Simulation summary

AlGaNb2O8 [Cm], +0.5% uniaxial strain along [001] by DFT (r2SCAN) (remark: doubtful) -> orientationally averaged effective hole mass (harmonic average) 2.609 m_e
Ni5Cu3In4 [P3m1], at 4 GPa by TM -> theoretical electronic band gap 0.00 eV
ordered Sc2Mg0.5Zn0.5Ga [P4/mmm] by DFT-LDA -> DOS within ~0.2 eV of E_F 0.741 states/eV per atom
Ti6CuGa2 [P-62m] by DFT (r2SCAN) -> formation energy -0.30 eV/atom
Sn2VMo2Se10 [P-3m1], on the lattice of Sn2VMo2S10 by rVV10 -> DOS within ~0.4 eV of E_F 0.516 states/eV per atom, spin polarisation in the vicinity of the Fermi level 19.52 %, maximum site-projected spin moment 1.178 Bohr magnetons
NiWSe4 [P2/c], -0.75% uniaxial strain along [100] by HISS -> theoretical electronic band gap 0.00 eV
Si3N [Cmmm], at 4.5 GPa by hybrid DFT (HSE06) -> theoretical electronic band gap 0.00 eV
YPo [Fm-3m] by WC -> DOS within ~0.2 eV of E_F 0.645 states/eV per atom, ⟨v_F⟩ 7.135 10⁵ m/s
HfTiAsSb [P63mc] by DFT (r2SCAN) -> DOS within ~0.2 eV of E_F 0.625 states/eV per atom, G_H 57.28 GPa, E_Hill 145.0 GPa, stiffness matrix element C11 148.6 GPa, stiffness matrix element C12 59.86 GPa, stiffness matrix element C13 87.90 GPa
ordered Cd2Sn0.5Si0.5O4 [P2/m], at 1.5 GPa by DFT (PBEsol) -> V/N 11.7 Å3/atom
SiS2 [I4/mcm], on the lattice of SiSe2 by HSEsol -> electron effective mass m* 0.80 m_e
Cu3IrAl8 [Pm-3m] by hybrid DFT (HSE06) -> bulk modulus B_0 105 GPa